At the PBE0-D3(BJ) on r2SCAN+rVV10 geometries level, the reaction Si-H + HBr → Si-Br + H2 of one molecule with one Si-H bond in amorphous SiC:H with a hydrogen content of 42 at.% (simulation cell Si$_{40}$C$_{44}$H$_{60}$) (for one typical Si–H bond of length 1.49 Å, with Si bound to 2 H and 2 C and the departing H bound to 1 Si) (remark: the same calculation in r2SCAN+rVV10 missed its lab check on reaction energies; the glass is a bond-switching model) shows a net reaction energy (zero at infinitely separated molecule and glass, byproduct evolved as free gas, exothermic negative) of -0.21 eV.
At the r2SCAN+rVV10//rev-vdW-DF2 level, adsorbed cyclo[C(CH$_{3}$)(NCH$_{3}$)N(CH$_{3}$)Si] on Ni–Si-terminated NiSi(010) (lattice setting b < a < c) (remark: the same calculation in rev-vdW-DF2 missed its lab check; a bond is so stretched that an adsorbate may be little more than its pieces; some starts fell apart, so it may be short-lived) shows a formation energy ΔE$_{f}$ with respect to gaseous CH$_{4}$, NH$_{3}$, SiH$_{4}$ and H$_{2}$ of 3.20 eV.
According to HSE06 ΔSCF on r2SCAN+rVV10 geometries, a surface Si atom (bonded to F and 3 Si, and to N of the adsorbate; 1.2 Å below the adsorbate-free surface's top heavy atom) beside intact adsorbed HfCp(NMe2)3 on dimerized Si(100) (2×1) with a monolayer of F, one on each dimer atom (coverage 0.85 × 10¹⁴ cm⁻²) (remark: its lab check passed, but had no case like this; partly dissociated, with a bond stretched by over 18%; at best metastable, as a reacted form is lower) has a Si 2p3/2 BE (vs. E$_{vac}$ of the adsorbate-free surface, one-point calibration to experiment) of 106.96 eV and a ΔE$_{B}$(Si 2p3/2) relative to the substrate line of 1.24 eV.
At the r2SCAN level, Ga-substituted InP (F-43m, 3.12% Ga occupancy on the In site, 6.1×10²⁰ cm⁻³) (periodically repeated neutral impurities, r2SCAN+rVV10 lattice of the pure host) (remark: not checked against measurements) shows a direction-averaged linear strain of the lattice at zero stress of -0.240 %, a ratio of linear lattice strain to dopant concentration, ε/N of -3.91 Å3 and a calculated lattice-strain component of ΔE$_{g}$ upon doping of 0.042 eV.